Calculated properties

| compound | symmetry | case | theory | remark | result |
|---|---|---|---|---|---|
| Au2CuSn3 | P-3m1, #164 | silver substitutional on gold (Ag_Au) (next to 2 Cu and 6 Sn), dopant: Ag, 25% | DFT (PBEsol) | - | average DOS within approximately ±0.4 eV of the Fermi level 0.348 states/eV per atom |
| RbAu4In2 | I4/mcm | neutral Au-on-In antisite, 28-atom cell | DFT (r2SCAN) | - | average DOS within approximately ±0.4 eV of the Fermi level 0.288 states/eV per atom |
| NbWSe2Te2 | P3m1, #156 | - | DFT (LDA) | doubtful: the average over energy may be far from the value at the Fermi level itself, and can even change the other way | average DOS within approximately ±0.4 eV of the Fermi level 0.456 states/eV per atom |
| L10 NiFe | - | chromium substitutional on iron (Cr_Fe), dopant: Cr, 6.25% | DFT (PBEsol) | doubtful | average DOS within approximately ±0.4 eV of the Fermi level 0.829 states/eV per atom; spin polarisation in the vicinity of the Fermi level -30.22 %; cell spin magnetic moment 44.82 Bohr magnetons; maximum spin magnetic moment on a single atom 2.560 Bohr magnetons |
| SrHf3O6 | R3m, #160 | - | DFT (PBEsol) | - | average DOS within approximately ±0.4 eV of the Fermi level 0.379 states/eV per atom |
| ThNi | Pnma, #62 | manganese substitutional on nickel (Mn_Ni) (site 2 of 2), 1 in every 16 substituted | r2SCAN+rVV10 | - | average DOS within approximately ±0.4 eV of the Fermi level 0.836 states/eV per atom |
| Hf2NbZr3C3N3 | P31m, #157 | - | DFT (r2SCAN) | - | average DOS within approximately ±0.4 eV of the Fermi level 0.287 states/eV per atom |
| α-aluminum | - | substitutional cadmium dopant (Cd_Al), dopant: Cd, 1.85% | DFT (r2SCAN) | doubtful: the k-mesh, or the interpolation on it, may be too coarse | average DOS within approximately ±0.4 eV of the Fermi level 0.316 states/eV per atom |
| hexagonal tungsten carbide | - | phosphorus substitutional on carbon (P_C), doped at 1 in 18, biaxially strained by +0.5% in the (0001) plane | DFT (PBE) | - | average DOS within approximately ±0.4 eV of the Fermi level 0.135 states/eV per atom |
| P (phosphorus) | Cmce, #64 | neutral vacancy (V_P), periodic cell with 24 atoms | DFT (LDA) | - | average DOS within approximately ±0.4 eV of the Fermi level 0.158 states/eV per atom |
| AuCu3Sn4 | P2/m, #10 | bismuth substitutional on tin (Bi_Sn) (next to 2 Au and 4 Cu), 1 in every 16 substituted | DFT (r2SCAN) | - | average DOS within approximately ±0.4 eV of the Fermi level 0.346 states/eV per atom |
| AlBSb2 | R3m, #160 | lead substitutional on aluminum (Pb_Al), 1 in every 7 substituted | DFT (PBE) | - | average DOS within approximately ±0.4 eV of the Fermi level 0.187 states/eV per atom |
| TaSnSe4 | P-3m1 | neutral Sn-on-Se antisite (next to 3 Ta), 24-atom cell | DFT (LDA) | - | average DOS within approximately ±0.4 eV of the Fermi level 0.416 states/eV per atom |
| W2TiVO8 | Immm, #71 | neutral titanium on the tungsten site (Ti_W), periodic cell with 36 atoms | DFT (r2SCAN) | not the ground state | average DOS within approximately ±0.4 eV of the Fermi level 0.289 states/eV per atom; spin polarisation in the vicinity of the Fermi level 58.33 %; cell spin magnetic moment 8.931 Bohr magnetons; maximum spin magnetic moment on a single atom 1.675 Bohr magnetons |
| Au4Al5Ga3 | P-43m, #215 | - | DFT (PBE) | - | average DOS within approximately ±0.4 eV of the Fermi level 0.321 states/eV per atom; ΔE_mix vs. Fm-3m AuGa2 and Fm-3m AuAl2 12.22 meV atom⁻¹ |
| Sr2SbVO6 | Amm2, #38 | - | DFT (PBE) | - | average DOS within approximately ±0.4 eV of the Fermi level 0.235 states/eV per atom; spin polarisation in the vicinity of the Fermi level 72.22 %; maximum spin magnetic moment on a single atom 0.703 Bohr magnetons |
| PtCuNi | F-43m, #216 | neutral platinum vacancy (V_Pt), periodic cell with 24 atoms | DFT (PBEsol) | doubtful | average DOS within approximately ±0.4 eV of the Fermi level 1.350 states/eV per atom; spin polarisation in the vicinity of the Fermi level -47.57 %; cell spin magnetic moment 6.713 Bohr magnetons |
| Nb2WMoS8 | Pmm2, #25 | neutral niobium vacancy (V_Nb) (site 2 of 2), periodic cell with 24 atoms | r2SCAN+rVV10 | - | average DOS within approximately ±0.4 eV of the Fermi level 0.278 states/eV per atom |
| NiCo2S4 (nickel cobalt sulfide) | Fd-3m, #227 | phosphorus substitutional on sulfur (P_S), dopant: P, 12.5% | LAK | - | average DOS within approximately ±0.4 eV of the Fermi level 0.556 states/eV per atom |
| ThTiB4 | Cmmm, #65 | carbon substitutional on boron (C_B) (site 2 of 3), dopant: C, 6.25% | DFT (r2SCAN) | - | average DOS within approximately ±0.4 eV of the Fermi level 0.243 states/eV per atom |
| Zr3C2 | R-3c, #167 | (0001) surface plane, film 8.0 angstroms in thickness | DFT (PBEsol) | - | average DOS within approximately ±0.4 eV of the Fermi level 0.870 states/eV per atom |
| Ge3C | C2/m, #12 | antimony substitutional on germanium (Sb_Ge) (4-fold site), dopant: Sb, 16.7% | r2SCAN+SOC | - | average DOS within approximately ±0.4 eV of the Fermi level 0.145 states/eV per atom |
| MoPt2Si3 | Pmc21, #26 | neutral platinum on the molybdenum site (Pt_Mo), periodic cell with 24 atoms | vdW-DF-cx | - | average DOS within approximately ±0.4 eV of the Fermi level 0.239 states/eV per atom |
| MoP (molybdenum phosphide) | P3m1, #156 | neutral phosphorus vacancy (V_P), 36-atom simulation cell, +1.2% equibiaxial strain parallel to (0001) | DFT (PBEsol) | - | average DOS within approximately ±0.4 eV of the Fermi level 0.531 states/eV per atom |
| InBi | P4/nmm | Ge substituting for In, 12.5% Ge | DFT (LDA) | - | average DOS within approximately ±0.4 eV of the Fermi level 0.353 states/eV per atom |
| BaPtSi3 | I4mm, #107 | rubidium substitutional on barium (Rb_Ba), 1 in every 5 substituted | DFT (r2SCAN) | - | average DOS within approximately ±0.4 eV of the Fermi level 0.315 states/eV per atom |
| TiOHCl | Pmm2, #25 | - | DFT (PBE) | - | average DOS within approximately ±0.4 eV of the Fermi level 0.396 states/eV per atom; spin polarisation in the vicinity of the Fermi level 21.24 %; maximum spin magnetic moment on a single atom 1.104 Bohr magnetons |
| Ru2Cl3Br3 | No. 38 | neutral ruthenium antisite on the chlorine site (site 1 of 2), simulation box of 32 atoms | rev-vdW-DF2 | - | average DOS within approximately ±0.4 eV of the Fermi level 0.693 states/eV per atom |
| SnGeSi | P3m1 | Tl substituting for Sn (next to 4 Ge), 1 in 8 | rSCAN | - | average DOS within approximately ±0.4 eV of the Fermi level 0.125 states/eV per atom |
| NiCu2Au | P2/m, #10 | lithium substitutional on gold (Li_Au), dopant: Li, 25% | DFT (PBE) | - | average DOS within approximately ±0.4 eV of the Fermi level 0.587 states/eV per atom |
| Zr3Mo3Si2 | R32, #155 | zinc substitutional on silicon (Zn_Si), -2% biaxial strain in the (0001) plane (cubic {111}), 12.5% Zn substitution | DFT (PBE) | - | average DOS within approximately ±0.4 eV of the Fermi level 0.970 states/eV per atom |
| Lu3ScS4 | Pm-3m | - | DFT (r2SCAN) | - | average DOS within approximately ±0.4 eV of the Fermi level 0.467 states/eV per atom |